Computed values

The reaction O-H* + InMe3 → O-InMe2* + CH4 (InMe3 = trimethylindium) at a full inhibitor layer of (dimethylamino)trimethylsilane (bound by SiMe3(NMe2) + H* → SiC3H9* + C2H7N; 2.8 per nm²), less one molecule per cell, on amorphous SiO2 surface bearing 4.1 OH groups per nm² (cell footprint 1.45 nm², gas pressure set to 10 Pa) was studied in transition-state theory on optB88-vdW//r2SCAN+rVV10 (remark: not checked against measurements; one patch of a glass that a learned potential made; the slab has a lower form; with estimated vibrations), where its log10 of the net rate per site in s⁻¹, ignoring competing reactions (150 °C) equals -1.3, its log10 of the net rate per site in s⁻¹, ignoring competing reactions (250 °C) equals -1.5 and its log10 of the net rate per site in s⁻¹, ignoring competing reactions (350 °C) equals -1.5.
The reaction Hf(NEtMe)4 → Hf(NEtMe)3* + NEtMe* (Hf(NEtMe)4 = tetrakis(ethylmethylamido)hafnium) at a full inhibitor layer of bis(dimethylamino)dimethylsilane (bound by SiMe2(NMe2)2 → SiC4H12N* + C2H6N*; 1.3 per nm²) on bare W(110) (1.48 nm² cell, gas at 10 Pa) was studied in transition-state theory on rev-vdW-DF2//r2SCAN+rVV10 (remark: not checked against measurements; an unconfirmed saddle; the inhibitors move aside, over an unknown barrier; the product can fall back, so it assumes a further step that takes 1 s; the top may be a constrained point on the way into the layer; with estimated vibrations), where its log10 of the net rate per site in s⁻¹, ignoring competing reactions (150 °C) equals -37.8, its log10 of the net rate per site in s⁻¹, ignoring competing reactions (250 °C) equals -34.5 and its log10 of the net rate per site in s⁻¹, ignoring competing reactions (350 °C) equals -32.2.
Within transition-state theory on ωB97M-V//r2SCAN+rVV10, the reaction O-[C3H9Si]* + HfCl4 → O-HfCl3* + [C3H9Si]Cl at a full inhibitor layer of (dimethylamino)trimethylsilane (bound by SiMe3(NMe2) + H* → SiC3H9* + C2H7N; 2.0 per nm²), less one molecule per cell, on β-Si3N4(0001) with 6.0 OH and 6.0 NH per nm² (1.50 nm² cell, gas at 10 Pa) (remark: not checked against measurements; the slab has a lower form; with estimated vibrations) is found to have a log10 of the net rate per site in s⁻¹, ignoring competing reactions (150 °C) of -25.6, a log10 of the net rate per site in s⁻¹, ignoring competing reactions (250 °C) of -18.2 and a log10 of the net rate per site in s⁻¹, ignoring competing reactions (350 °C) of -13.2.
The reaction PhNMe2 → C8H10N* + H* (by C-H scission, with the H going to the surface's N; PhNMe2 = N,N-dimethylaniline) on clean TiN(100) (cell footprint 1.16 nm², gas pressure set to 10 Pa) was studied in transition-state theory on rev-vdW-DF2//r2SCAN+rVV10 (remark: this method missed its lab check on sticking probabilities; the product can fall back, so it assumes a further step that takes 1 s; with estimated vibrations), where its log10 of the net rate per site in s⁻¹, ignoring competing reactions (150 °C) equals -14.9, its log10 of the net rate per site in s⁻¹, ignoring competing reactions (250 °C) equals -14.9, its log10 of the net rate per site in s⁻¹, ignoring competing reactions (350 °C) equals -14.9 and its log10 of the net rate per site in s⁻¹, ignoring competing reactions (450 °C) equals -14.9.
The reaction Ru(EtCp)2 → C14H17Ru* + H* (by C-H scission; Ru(EtCp)2 = bis(ethylcyclopentadienyl)ruthenium) at a full inhibitor layer of 1-hexyne (bound by BuCCH → C6H9* + ½ H2; 6.3 per nm²), less one molecule per cell, on pristine Ru(0001) (cell footprint 1.57 nm², gas pressure set to 10 Pa) was studied in transition-state theory on r2SCAN+rVV10 (remark: not checked against measurements; assumes that the H is carried off; with estimated vibrations), where its log10 of the net rate per site in s⁻¹, ignoring competing reactions (150 °C) equals -22.0, its log10 of the net rate per site in s⁻¹, ignoring competing reactions (250 °C) equals -18.1 and its log10 of the net rate per site in s⁻¹, ignoring competing reactions (350 °C) equals -15.4.
Within transition-state theory on r2SCAN+rVV10, the reaction [O]* + Ru(tmm)(CO)3 → [O]Ru(tmm)(CO)2* + CO (Ru(tmm)(CO)3 = tricarbonyl(trimethylenemethane)ruthenium) at a full inhibitor layer of acetic acid (bound by AcOH → C2H3O* + O* + ½ H2; 3.9 per nm²), less one molecule per cell, on bare Mo(110) (1.54 nm² cell, gas at 10 Pa) (remark: not checked against measurements; from a constrained structure, not a true saddle; the product can fall back, so it assumes a further step that takes 1 s; the top may be a constrained point on the way into the layer; with estimated vibrations) is found to have a log10 of the net rate per site in s⁻¹, ignoring competing reactions (150 °C) of 0.6, a log10 of the net rate per site in s⁻¹, ignoring competing reactions (250 °C) of -2.1 and a log10 of the net rate per site in s⁻¹, ignoring competing reactions (350 °C) of -3.8.
The reaction HfCp(NMe2)3 → C11H22HfN3* + H* (by C-H scission; HfCp(NMe2)3 = (cyclopentadienyl)tris(dimethylamido)hafnium) at a full inhibitor layer of 2,2,6,6-tetramethyl-3,5-heptanedione (enol) (bound by Hthd → C11H19O2* + ½ H2; 1.3 per nm²) on pristine Cu(111) (cell footprint 1.48 nm², gas pressure set to 10 Pa) was studied in transition-state theory on r2SCAN+rVV10 (remark: not checked against measurements; a product has no bond to the surface, and might desorb; assumes that the H is carried off; the inhibitors move aside, over an unknown barrier; with estimated vibrations), where its log10 of the net rate per site in s⁻¹, ignoring competing reactions (150 °C) equals -3.5, its log10 of the net rate per site in s⁻¹, ignoring competing reactions (250 °C) equals -3.4 and its log10 of the net rate per site in s⁻¹, ignoring competing reactions (350 °C) equals -3.2.
Within transition-state theory on HSE06-D3(BJ)//r2SCAN+rVV10, the reaction [C6H6N]* + MoCl5 → Cl* + [C6H6N]MoCl4* at a full inhibitor layer of aniline (bound by aniline + OH* → C6H6N* + H2O; 2.3 per nm²) on hydroxylated m-ZrO2(-111) with 4.5 bridging OH/nm² (cell footprint 1.33 nm², gas pressure set to 10 Pa) (remark: not checked against measurements; from a constrained structure, not a true saddle; in the adsorbed product the ligand only bridges to the surface; the product can fall back, so it assumes a further step that takes 1 s; with estimated vibrations) is found to have a log10 of the net rate per site in s⁻¹, ignoring competing reactions (250 °C) of -5.7, a log10 of the net rate per site in s⁻¹, ignoring competing reactions (400 °C) of -4.6 and a log10 of the net rate per site in s⁻¹, ignoring competing reactions (550 °C) of -3.8.
The reaction Ru(chd)(CO)3 → Ru(chd)(CO)2* + CO (Ru(chd)(CO)3 = tricarbonyl(1,3-cyclohexadiene)ruthenium) on amorphous Al2O3 surface bearing 7.2 OH groups per nm² (cell footprint 1.11 nm², gas pressure set to 10 Pa) was studied in transition-state theory on r2SCAN+rVV10 (remark: this method missed its lab check on sticking probabilities; one patch of a glass that a learned potential made; other bonds change too; the slab has a lower form), where its log10 of the net rate per site in s⁻¹, ignoring competing reactions (150 °C) equals -8.5, its log10 of the net rate per site in s⁻¹, ignoring competing reactions (250 °C) equals -7.1, its log10 of the net rate per site in s⁻¹, ignoring competing reactions (350 °C) equals -6.1 and its log10 of the net rate per site in s⁻¹, ignoring competing reactions (450 °C) equals -5.3.
Within transition-state theory on r2SCAN+rVV10, the reaction O-H* + Hf(MeCp)2Me2 → O-Hf(MeCp)Me2* + MeCpH (Hf(MeCp)2Me2 = dimethylbis(methylcyclopentadienyl)hafnium) at a full inhibitor layer of butanethiol (bound by BuSH + OH* → C4H9S* + H2O; 3.3 per nm²), less one molecule per cell, on amorphous HfO2 surface bearing 6.7 OH groups per nm² (cell footprint 1.19 nm², gas pressure set to 10 Pa) (remark: not checked against measurements; an unconfirmed saddle; one patch of a glass that a learned potential made; the separated products may be too high; with estimated vibrations) is found to have a log10 of the net rate per site in s⁻¹, ignoring competing reactions (150 °C) of -7.8, a log10 of the net rate per site in s⁻¹, ignoring competing reactions (250 °C) of -6.8 and a log10 of the net rate per site in s⁻¹, ignoring competing reactions (350 °C) of -6.1.